First-principles data

Q: What does DFT (r2SCAN) give for Fe₆Al₃VSi₂ [No. 65]?
A: The E_form is -0.28 eV/atom.

Task: estimate the DFT (PBEsol) result for Hf2FeRh [P4/mmm].
Answer: E_form -0.60 eV/atom

Task: estimate the DFT (PBEsol) result for Au2Ag3 [R-3m].
Answer: E_form -0.04 eV/atom

Q: What does PET-OMAD-S (machine-learned potential) give for GaAl₂BAs₄ [No. 156]?
A: The E_form is -0.14 eV/atom.

Q: What does PET-MAD-S 1.6 (machine-learned potential) give for CuAl₅ [No. 140]?
A: The E_form is -0.04 eV/atom.

Task: estimate the hybrid DFT (HSE06) result for Hf₂MnRh [No. 123].
Answer: E_form -0.37 eV/atom

Q: What does PET-OMAD-S (machine-learned potential) give for Sn5SSe3Te [I4mm]?
A: The E_form is -0.39 eV/atom.

Task: estimate the PET-OMat-S+D3(BJ) (machine-learned potential) result for Cs₄BeBi₂ [No. 166].
Answer: E_form -0.23 eV/atom

Q: What does DFT (PBEsol) give for MgLa₂SiO₆ [No. 12]?
A: The E_form is -3.26 eV/atom.

Q: What does DFT (PBEsol) give for PdPtGe₂ [No. 31]?
A: The E_form is -0.52 eV/atom.

Task: estimate the DFT (r2SCAN) result for RuIr₃O₈ [No. 148].
Answer: E_form -0.93 eV/atom

Q: What does DFT-LDA give for BaAsF [Cmcm] (remark: doubtful: it includes the strain energy of another functional's geometry)?
A: The E_form is -2.50 eV/atom.